subsurface O_i in Ru(10-10) (the most weakly bound atom of an adsorbed layer of 10.1 O atoms/nm² (7 per cell), with the others left on the surface, most stable site 2.15 to 4.3 Å deep) was studied in BEEF-vdW on rescaled rev-vdW-DF2 geometries (remark: the same calculation in rev-vdW-DF2 missed its lab check on pure metals; metastable, as a structure with another adatom moved lies lower), where its relative energy vs. surface O equals 3.01 eV.